Simulation summary

[r²SCAN-D4//ωB97X-D3(BJ)] gas-phase dissociative ionization e⁻ + BMe2(Me-amd) → BMe2 + Me-amd⁺ (rearranged) + 2 e⁻, Me-amd: N,N'-dimethylacetamidinato (remark: not checked against measurements): 0 K thermochemical limit for the reaction = 13.02 eV
[B2GP-PLYP-D3(BJ)//ωB97X-D3(BJ)] gas-phase dissociative ionization e⁻ + RhCp(NCMe) → RhCp + MeCN⁺ + 2 e⁻, NCMe: acetonitrile (remark: not checked against measurements): 0 K thermochemical limit for the reaction = 13.98 eV
[r²SCAN-D4//ωB97X-D3(BJ)] gas-phase dissociative electron attachment e⁻ + LaH(NEtMe)2 → LaH(NEtMe) + NEtMe⁻ (remark: not checked against measurements): 0 K thermochemical limit for the reaction = 2.78 eV
[B2GP-PLYP-D3(BJ)//ωB97X-D3(BJ)] Cr(CO)₄(OH₂)⁻ formation from gaseous Cr(CO)₅(OH₂) by electron-induced dipolar dissociation with loss of CO⁺ (remark: not checked against measurements): 0 K thermochemical limit for the reaction = 14.25 eV
[PBE0-D3(BJ)//ωB97X-D3(BJ)] gas-phase dissociative electron attachment e⁻ + SeH(NHtBu) → SeH + NHtBu⁻ (remark: not checked against measurements): 0 K thermochemical limit for the reaction = 1.59 eV
[r²SCAN-D4//ωB97X-D3(BJ)] gas-phase dissociative ionization e⁻ + Cu(hfac)2 → Cu(hfac)⁺ + hfac + 2 e⁻, hfac: hexafluoroacetylacetonato (remark: not checked against measurements): 0 K thermochemical limit for the reaction = 12.02 eV
[PBE0-D3(BJ)//ωB97X-D3(BJ)] the gas-phase dissociative ionization e⁻ + As(iPr)3 → As(iPr)2⁺ + iPr + 2 e⁻ (remark: not checked against measurements): 0 K thermochemical limit for the reaction = 9.44 eV
[PBE0-D3(BJ)//ωB97X-D3(BJ)] gas-phase dissociative electron attachment e⁻ + Ti(GeH3)(NMe2)3 → Ti(NMe2)3 + GeH3⁻ (remark: not checked against measurements): 0 K thermochemical limit for the reaction = 0.89 eV
[PBE0-D3(BJ)//ωB97X-D3(BJ)] gas-phase dissociative ionization e⁻ + AsMe2(NHtBu) → AsMe2 + NHtBu⁺ (rearranged) + 2 e⁻ (remark: not checked against measurements): 0 K thermochemical limit for the reaction = 7.55 eV
[PBE0-D3(BJ)//ωB97X-D3(BJ)] gas-phase dissociative ionization e⁻ + Ni(NMe2)2 → Ni(NMe2) + NMe2⁺ (rearranged) + 2 e⁻ (remark: not checked against measurements; a ground state's spin is unsure): 0 K thermochemical limit for the reaction = 8.78 eV
[ωB97M-V//ωB97X-D3(BJ)] gas-phase dissociative electron attachment e⁻ + S(NEtMe)2 → S(NEtMe) + NEtMe⁻ (remark: not checked against measurements): 0 K thermochemical limit for the reaction = 1.46 eV
[PBE0-D3(BJ)//ωB97X-D3(BJ)] gas-phase ion-pair formation e⁻ + AsMe2(SiMe3) → AsMe2⁻ + SiMe3⁺ + e⁻ (remark: not checked against measurements): 0 K thermochemical limit for the reaction = 8.44 eV
[B2GP-PLYP-D3(BJ)//ωB97X-D3(BJ)] gas-phase dissociative electron attachment e⁻ + GeMe3(dmp) → GeMe2(dmp)⁻ + CH3, dmp: 3-dimethylaminopropyl (remark: not checked against measurements): 0 K thermochemical limit for the reaction = 2.14 eV
[r²SCAN-D4//ωB97X-D3(BJ)] gas-phase dissociative electron attachment e⁻ + InCl₂(hfac) → InCl₂ + hfac⁻, hfac: hexafluoroacetylacetonato (remark: not checked against measurements): 0 K thermochemical limit for the reaction = -0.34 eV
[r²SCAN-D4//ωB97X-D3(BJ)] gas-phase ion-pair formation e⁻ + LaH(iPr)2 → LaH(iPr)⁺ + iPr⁻ + e⁻ (remark: not checked against measurements): 0 K thermochemical limit for the reaction = 7.68 eV
[PBE0-D3(BJ)//ωB97X-D3(BJ)] gas-phase dissociative electron attachment e⁻ + SeMe(OtBu) → SeMe + OtBu⁻ (remark: not checked against measurements): 0 K thermochemical limit for the reaction = 0.52 eV
[ωB97M-V//ωB97X-D3(BJ)] gas-phase dissociative electron attachment e⁻ + Co(NH2)(iPr-amd) → Co(NH2) + iPr-amd⁻, iPr-amd: N,N'-diisopropylacetamidinato (remark: not checked against measurements; spin-contaminated): 0 K thermochemical limit for the reaction = 2.03 eV
[CCSD(T)//ωB97X-D3(BJ)] gas-phase dissociative ionization e⁻ + InMe3(OMe2) → InMe3 + Me2O⁺ + 2 e⁻ (remark: not checked against measurements): 0 K thermochemical limit for the reaction = 10.50 eV
[ωB97M-V//ωB97X-D3(BJ)] the gas-phase dissociative electron attachment e⁻ + YCp2H → YCpH + Cp⁻ (remark: not checked against measurements): 0 K thermochemical limit for the reaction = 2.92 eV
[PBE0-D3(BJ)//ωB97X-D3(BJ)] gas-phase dissociative ionization e⁻ + Zr(NMe2)3(O2CH) → Zr(NMe2)3 + O2CH⁺ (rearranged) + 2 e⁻ (remark: not checked against measurements): 0 K thermochemical limit for the reaction = 13.10 eV
[ωB97M-V//ωB97X-D3(BJ)] the gas-phase dissociative ionization e⁻ + RuH(hfac)(CO)2 → RuH(CO)2⁺ + hfac + 2 e⁻, hfac: hexafluoroacetylacetonato (remark: not checked against measurements): 0 K thermochemical limit for the reaction = 12.02 eV
[CCSD(T)//ωB97X-D3(BJ)] the gas-phase dissociative electron attachment e⁻ + GeEt4 → GeEt3⁻ + C2H5 (remark: not checked against measurements): 0 K thermochemical limit for the reaction = 1.99 eV
[PBE0-D3(BJ)//ωB97X-D3(BJ)] gas-phase dissociative electron attachment e⁻ + TePhCl → TePh⁻ + Cl (remark: not checked against measurements): 0 K thermochemical limit for the reaction = 0.56 eV
[CCSD(T)//ωB97X-D3(BJ)] gas-phase dissociative ionization e⁻ + Si(OMe)2(OiPr) → Si(OMe)(OiPr) + OCH3⁺ (rearranged) + 2 e⁻ (remark: not checked against measurements): 0 K thermochemical limit for the reaction = 9.99 eV